Simulation summary

Mn3Pd7 (space group Cmmm, orthorhombic); DFT-r2SCAN (remark: the magnetic order is undecided); total magnetic moment per atom: 0.48 Bohr magnetons per atom
SrPd2In (space group P63/mmc, hexagonal), (11-20) surface, slab: large; the study of adsorption in BEEF-vdW (on RPBE's structures); Bayesian error estimate σ for the adsorption energy of oxygen (BEEF-vdW): 0.38 eV
V72SnGe23N24 (space group Fmm2); DFT-r2SCAN (remark: the magnetic order is undecided); total magnetic moment per atom: 0.01 Bohr magnetons per atom
CsCr5S8 (space group C2/m); DFT-r2SCAN; shear modulus of elasticity: 40 GPa; Young's modulus E: 100 GPa
Zr2AlSi (space group Amm2, orthorhombic); DFT-r2SCAN; bulk modulus B_0: 129 GPa
SrLaMgTaO6 (space group Pc, monoclinic); DFT-r2SCAN; volume: 12.7 Å^3/atom
Er3CuAl3Ge2 (space group P-62m, hexagonal); DFT-PBEsol; shear modulus of elasticity: 61 GPa; Young's modulus E: 150 GPa
monazite-type BiPO4 (space group P21/c); a learned potential, on slabs that it relaxed and DFT didn't; Wulff-averaged surface energy from slabs optimized by a machine learning interatomic potential without DFT relaxation: 0.64 J/m^2; area fraction of the dominant facet family in the Wulff shape (MLIP-relaxed slabs, no DFT relaxation): 22 %; equilibrium crystal shape (ECS) flatness (slabs relaxed by ML potential, not DFT): 1.28; Wulff shape elongation (MLIP-relaxed slabs, no DFT relaxation): 1.224; equilibrium morphology sphericity (slabs optimised by ML potential, not by DFT): 0.91